Calculated properties

## w-aluminium nitride, Be–Ti defect pair (Be(Al)–Ti(Al)), charge +1, spin 1/2, about Cs symmetry, nucleus: N with 3 Al at 1.89 Å, with the most spin
DD-PBE0 on HSE06 geometries results
¹⁴N isotropic hyperfine coupling constant: 21.4 MHz
¹⁴N dipolar HFCC A_dip (A∥ = A_iso + 2A_dip): 35.3 MHz
¹⁴N NQCC: 5.78 MHz
atomic spin population (Voronoi partitioning): 0.766 electrons

## hexagonal gallium mononitride, Ca–Sn defect pair (Ca(Ga)–Sn(Ga)), charge +1, spin 1/2, about C1 symmetry, nucleus: N with 3 Ga at 1.95 to 1.99 Å and 1 Ca at 2.24 Å, with the most spin
DD-PBE0 on HSE06 geometries results
¹⁴N isotropic hyperfine coupling constant: 25.7 MHz
¹⁴N dipolar HFCC A_dip (A∥ = A_iso + 2A_dip): 34.0 MHz
¹⁴N NQCC: 3.48 MHz
atomic spin population (Voronoi partitioning): 0.714 electrons